Calculated properties

formula	space group	case	method	remark	result
one oxygen atom introduced into the amorphous Ti42C17N41 structure	-	mean over cells, no tunneling	r2SCAN + harmonic transition-state theory	not checked against measurements; a most stable site has a host atom moved to another place, and a lower one may have been missed; an unconverged hop may be higher; a cell of the glass isn't fully settled; the settled glass's own saddles weren't calculated, which makes the barrier unsure; for H in metallic glasses such barriers are mostly above the measured ones; a learned potential made the glass; may be off by several orders of magnitude	log10 of the diffusivity in m²/s (25 °C) -64.2; log10 of the diffusivity in m²/s (100 °C) -52.6; log10 of the diffusivity in m²/s (400 °C) -32.2
Ti2CN	I41/amd	F migration by the interstitial mechanism, at rest F takes a site of N and pushes that atom out, in the slowest direction, within the (001) plane	PBEsol + harmonic transition-state theory on rescaled r2SCAN geometries and vibrations	not checked against measurements; the lowest interstitial has a host atom off its site, which may take a high barrier to reach; in the undisturbed crystal it would dissolve less, bind to vacancies much more strongly and perhaps move faster; most of the impurity would be trapped at vacancies, so a measured diffusivity would be lower; reaching this path from the most stable site may cost more	log10 of the diffusivity in m²/s (100 °C) -44.4; log10 of the diffusivity in m²/s (400 °C) -28.0; log10 of the diffusivity in m²/s (800 °C) -20.4; activation energy of diffusion (Arrhenius slope at 400 °C) 2.72 eV; log10 of the diffusion prefactor D0 in m²/s (400 °C) -7.6
vanadium disilicide	P6222, No. 180	migration of the P interstitial, on the way P takes a site of Si and pushes that atom out, in the fastest direction, along [001]	PBEsol + harmonic transition-state theory on rescaled r2SCAN geometries and vibrations	not checked against measurements; one saddle of the network is mostly a move of host atoms, with an assumed prefactor; a lower path may have been missed; most of the impurity would be trapped at vacancies, so a measured diffusivity would be lower	log10 of the diffusivity in m²/s (100 °C) -24.0; log10 of the diffusivity in m²/s (400 °C) -15.9; log10 of the diffusivity in m²/s (800 °C) -12.2; activation energy of diffusion (Arrhenius slope at 400 °C) 1.33 eV; log10 of the diffusion prefactor D0 in m²/s (400 °C) -5.9
nickel monosilicide	Pnma, No. 62	migration of the I interstitial, at rest I takes a site of Si and pushes that atom out, in the slowest direction, along [001]	PBEsol + harmonic transition-state theory on rescaled r2SCAN geometries and vibrations	not checked against measurements; the lowest interstitial has a host atom off its site, which may take a high barrier to reach; the small cell strains the interstitial, raising its energy; the small cell strains the saddle, raising its energy; one saddle of the network is mostly a move of host atoms, with an assumed prefactor; most of the impurity would be trapped at vacancies, so a measured diffusivity would be lower	log10 of the diffusivity in m²/s (100 °C) -38.0; log10 of the diffusivity in m²/s (400 °C) -24.0; log10 of the diffusivity in m²/s (800 °C) -17.6; activation energy of diffusion (Arrhenius slope at 400 °C) 2.31 eV; log10 of the diffusion prefactor D0 in m²/s (400 °C) -6.7
one oxygen atom introduced into the amorphous Ru80P20 structure	-	mean over cells, no tunneling	r2SCAN + harmonic transition-state theory	not checked against measurements; a most stable site has a host atom moved to another place, and a lower one may have been missed; for H in metallic glasses such barriers are mostly above the measured ones; a learned potential made the glass; may be off by several orders of magnitude	log10 of the diffusivity in m²/s (25 °C) -31.5; log10 of the diffusivity in m²/s (100 °C) -26.5; log10 of the diffusivity in m²/s (400 °C) -17.7
Ru2Al3	I4/mmm, No. 139	migration of the B interstitial, in the fastest direction, within the (001) plane	PBEsol + harmonic transition-state theory on rescaled r2SCAN geometries and vibrations	not checked against measurements	log10 of the diffusivity in m²/s (100 °C) -30.5; log10 of the diffusivity in m²/s (400 °C) -19.6; log10 of the diffusivity in m²/s (800 °C) -14.6; activation energy of diffusion (Arrhenius slope at 400 °C) 1.81 eV; log10 of the diffusion prefactor D0 in m²/s (400 °C) -6.1
nickel	Fm-3m, No. 225	migration of the S interstitial, ferromagnetic	PBEsol + harmonic transition-state theory on rescaled RPBE geometries and vibrations	not checked against measurements; most of the impurity would be trapped at vacancies, so a measured diffusivity would be lower	log10 of the diffusivity in m²/s (100 °C) -21.1; log10 of the diffusivity in m²/s (400 °C) -14.1; log10 of the diffusivity in m²/s (800 °C) -10.8; activation energy of diffusion (Arrhenius slope at 400 °C) 1.17 eV; log10 of the diffusion prefactor D0 in m²/s (400 °C) -5.3
tantalum carbide	Fm-3m, No. 225	migration of the P interstitial, at rest P takes a site of C and pushes that atom out	r2SCAN+rVV10 + harmonic transition-state theory on rescaled r2SCAN geometries and vibrations	not checked against measurements; the small cell strains the interstitial, raising its energy; the small cell strains the saddle, raising its energy; most of the impurity would be trapped at vacancies, so a measured diffusivity would be lower; reaching this path from the most stable site may cost more	log10 of the diffusivity in m²/s (100 °C) -45.1; log10 of the diffusivity in m²/s (400 °C) -28.3; log10 of the diffusivity in m²/s (800 °C) -20.6; activation energy of diffusion (Arrhenius slope at 400 °C) 2.76 eV; log10 of the diffusion prefactor D0 in m²/s (400 °C) -7.6
tantalum	P42/mnm, No. 136	migration of the B interstitial, in the fastest direction, within the (001) plane	r2SCAN+rVV10 + harmonic transition-state theory on rescaled r2SCAN geometries and vibrations	the same calculation in r2SCAN missed its lab check on diffusivities	log10 of the diffusivity in m²/s (100 °C) -20.6; log10 of the diffusivity in m²/s (400 °C) -13.9; log10 of the diffusivity in m²/s (800 °C) -10.8; activation energy of diffusion (Arrhenius slope at 400 °C) 1.11 eV; log10 of the diffusion prefactor D0 in m²/s (400 °C) -5.6
TiAlN2	I41/amd, No. 141	migration of the I interstitial, at rest I takes a site of N and pushes that atom out, in the fastest direction, within the (001) plane	PBEsol + harmonic transition-state theory on rescaled r2SCAN geometries and vibrations	not checked against measurements; the small cell strains the interstitial, raising its energy; the small cell strains the saddle, raising its energy; one saddle of the network is mostly a move of host atoms, with an assumed prefactor; a lower path may have been missed; most of the impurity would be trapped at vacancies, so a measured diffusivity would be lower; reaching this path from the most stable site may cost more	log10 of the diffusivity in m²/s (100 °C) -60.9; log10 of the diffusivity in m²/s (400 °C) -37.1; log10 of the diffusivity in m²/s (800 °C) -25.9; activation energy of diffusion (Arrhenius slope at 400 °C) 3.98 eV; log10 of the diffusion prefactor D0 in m²/s (400 °C) -7.2
Ta2C	P-3m1	N migration by the interstitial mechanism, in the slowest direction, along [001]	r2SCAN+rVV10 + harmonic transition-state theory on rescaled r2SCAN geometries and vibrations	not checked against measurements; one saddle of the network is mostly a move of host atoms, with an assumed prefactor	log10 of the diffusivity in m²/s (100 °C) -59.8; log10 of the diffusivity in m²/s (400 °C) -35.5; log10 of the diffusivity in m²/s (800 °C) -24.3; activation energy of diffusion (Arrhenius slope at 400 °C) 4.03 eV; log10 of the diffusion prefactor D0 in m²/s (400 °C) -5.4